HfGeO4 in I41/a, ion: Cu, by: interstitial, directions: 3 by HSE06 (on a learned potential's structures, which DFT didn't relax again where its forces were small, with any size correction from that potential's own relaxations, and in HSE06's lattice) => HSE06 3D percolation barrier for interstitial Cu migration 1.68 eV